Computed values

Within PBEsol ΔSCF on r2SCAN+rVV10 geometries, a B atom (bonded to 3 Cl, and to O of the surface) of intact adsorbed BCl3 on AlN(0001) with 0.75 ML OH and 0.25 ML H2O together capping every top Al atom (adsorbate coverage of 1.00 per nm²) (remark: not checked against measurements; the slab has an unscreened polarization field; the surface is metastable, as it has a lower form; a bond of the surface opens) is found to have a B 1s core-level shift with respect to B bound to 3 Cl atoms in gaseous BCl3 of -2.45 eV.

A Ga atom (bonded to 5 O at 1.87 to 2.01 Å) in amorphous In-Ga-Zn-O (In:Ga:Zn = 1:4:1) (defect-free, melt-quenched sample 7) was studied in r2SCAN with semicore states (remark: such values missed their lab check; a learned potential made the glass), where its nuclear quadrupole coupling constant C_Q of ⁷¹Ga equals 16.0 MHz.

Pt replacing Al (PtAl) in α-alumina (R-3c) (charge -2, spin 1/2, about C1 symmetry, nucleus: Pt with 3 O at 2.01 to 2.12 Å, part of the defect and with the most spin) was studied in r2SCAN on HSE06 geometries (remark: this charge is never the stable one), where its atomic spin population (Voronoi partitioning) equals 0.703 electrons.

Within r2SCAN on HSE06 geometries, the Zr-F pair (Zr_Si–F_i) in quartz (silica) (P3_221) (charge 0, spin 1/2, about C1 symmetry, nucleus: Si with 4 O at 1.61 to 1.63 Å, 3.53 Å from the atom with the most spin) is found to have an atomic spin population (Voronoi partitioning) of 0.000 electrons.

Within rev-vdW-DF2, the band of the bend of OH bonded to two Hf (the 3rd highest in wavenumber of 5 such; one mode per cell) at the reacting site after the step O-H* + (O)2HfCl2* → (O)3HfCl* + HCl (earlier: HfCl4 binds at O-H and loses Cl as HCl, then the grafted group loses Cl as HCl to another O-H; one surface proton had also moved) on HfO2(001) (monoclinic, hydroxylated, 7.6 bridging OH/nm²) (slab model with a cell area of 1.1 nm²) (remark: not checked against measurements; the product may have lower forms) is found to have an integrated IR absorption intensity per cell, polarised along the surface normal of 1.8 km/mol.

The Ge-Zn pair (GeIn–ZnIn) in bixbyite indium oxide (Ia-3) (charge +1, spin 1/2, on the In site with 6 O at a mean 2.18 Å and the In site with 6 O at a mean 2.19 Å, about C1 symmetry, nucleus: In with 6 O at 2.16 to 2.26 Å, 2.26 Å from the atom with the most spin) was studied in hybrid DFT (HSE06) (remark: a lower, rearranged state exists), where its ¹¹⁵In nuclear quadrupole coupling constant equals 163 MHz, its asymmetry parameter of the electric-field-gradient (EFG) tensor equals 0.38, its atomic spin population (Voronoi partitioning) equals -0.005 electrons, its local s-channel spin population (PAW-sphere projection) equals -0.003 electrons and its p-orbital spin population in the atom's PAW sphere equals -0.004 electrons.

The reaction N-SiH2(NEt2)* + N2H4 → N-SiH2(NHNH2)* + HNEt2 (co-reactant's ligand exchange; following N-H* + SiH2(NEt2)2 → N-SiH2(NEt2)* + HNEt2; the grafted Si is bonded to one NH of the surface) on β-Si3N4(0001) with NH2 at 6.0 × 10¹⁴ cm⁻² and NH at 6.0 × 10¹⁴ cm⁻² (computational cell spanning 1.50 nm^2) was studied in transition-state theory on HSE06-D3(BJ)//r2SCAN+rVV10 (remark: r2SCAN+rVV10 missed its lab check on barriers), where its lg(k/s⁻¹) for passage over the barrier from the adsorbed state at 300 °C equals 0.1 and its lg(k/s⁻¹) for passage over the barrier from the adsorbed state at 400 °C equals 1.8.

a Si dangling bond (backed by three Si) near the interface of HfO2 on Si(001) (0.7 Å into the Si from interface 2, the lower (001) face of Si against HfO2, total charge -1, reaction: Si-H + H in a bond of the channel → bare Si + H2) was studied in DFT (r2SCAN) (remark: one path at one site in one model; only one step of a longer route, starting from an intermediate; the products have a lower arrangement; the same calculation in HSE06 missed its lab check), where its energy of the final state relative to the neutral dangling bond alone, H2 in the gas and an electron at the conduction edge of Si equals -0.58 eV.

Si2H6* → SiH3SiH2* + H* on Rh(211) at an hfac precoverage of 1.7 nm⁻² (1.78 nm² cell, hfac: hexafluoroacetylacetonate) was studied in harmonic transition-state theory on rev-vdW-DF2 (remark: this method missed its lab check on clean surfaces' barriers; an adsorbed state may be short-lived; only a state on top of the layer, and a chemisorbed one may have been missed; it may split as it lands; the layer has a lower arrangement that the search missed; the search may have missed a lower arrangement of the layer; the saddle is mainly another motion than the bond's breaking), where its log10 k_fwd (s⁻¹) at 200 °C equals 9.4, its log10 k_fwd (s⁻¹) at 300 °C equals 9.6 and its log10 k_fwd (s⁻¹) at 400 °C equals 9.8.

wurtzite GaN with Be on 12.5% of the cation sites and Ge on 12.5% of the cation sites (stress-free, one quasi-random Ga36Be6Ge6N48 cell, uniform polarization reversal through the layered hexagonal structure) was studied in HSE06 on r2SCAN+rVV10 geometries (remark: not checked against measurements), where its ferroelectric switching barrier equals 456.1 meV per formula unit.

An O atom (bonded to 2 In, 1 Ga and 1 Zn; 3.56 Å from the defect) at an O vacancy (charge +2; the missing O was bonded to 2 In and 2 Zn; nearest metals Zn at 2.2 Å, In at 2.5 Å, Zn at 2.6 Å, In at 2.7 Å and Zn at 3.6 Å) in amorphous In-Ga-Zn oxide (In:Ga:Zn = 3:1:1) was studied in DFT (r2SCAN) (remark: not checked against measurements; a learned potential made the glass; without the cell's charged background, about 0.2 eV higher per unit of positive charge; with the core hole its sign may differ), where its O 1s BE shift (initial state only) vs. mean O BE of the defect-free film equals 0.75 eV and its initial-state O 1s core-level binding energy shift relative to the same atom in the defect-free structure equals 0.22 eV.

Within rev-vdW-DF2, an ordered monolayer of the amine C4H11N (R-NH2 → RNH2*, R = butyl) on uncoated NiAl(110) substrate (remark: not checked against measurements; a small difference, which magnifies errors) is found to have an energy change per molecule added on taking the packing density from 3.46 to 4.33 per nm² (negative if energy is released) of -0.7 eV.

Within HISS, interstitial N in monoclinic ZrO2 (P21/c) (net spin 0 μB at charge +5 and 1 μB at charge +4, in a metastable form at charge +5) (remark: one charge is never the lowest (negative U); an unsure charge correction) is found to have a ΔQ (+5/+4) of 2.39 amu^½ Å and a maximum displacement of any atom between the q = +5 and q = +4 geometries of 0.27 angstrom.

an yttrium adatom on iridium (100) was studied in transition-state theory on PBEsol with r2SCAN+rVV10's prefactor (remark: the same calculation in r2SCAN+rVV10 missed its lab check on barriers), where its single-path hopping rate in the most favorable direction at 25 °C equals 2.0 s⁻¹, its single-path hopping rate in the most favorable direction at 100 °C equals 540 s⁻¹, its single-path hopping rate in the most favorable direction at 250 °C equals 310000 s⁻¹ and its single-path hopping rate in the most favorable direction at 400 °C equals 1.1e+07 s⁻¹.

The Mo-H pair (Mo_W–H_i) in 2H-tungsten disulfide (2H polytype, at the measured lattice, charge +1, Cs symmetry, local vibrational mode: the 3rd highest of 5) was studied in DFT-PBEsol, where its harmonic frequency equals 628 cm⁻¹.

CH3OH adsorbed on Cl-precovered Mo(321) with 7.2 Cl atoms per nm² (periodic surface cell of 1.11 square nanometres) was studied in rev-vdW-DF2, where its shortest O–Mo bond length between adsorbate and surface equals 2.34 angstrom, its maximum C-H bond length within the adsorbate equals 1.10 angstrom, its C–O bond length in the adsorbate equals 1.47 angstrom and its O–H bond length in the adsorbate equals 1.00 angstrom.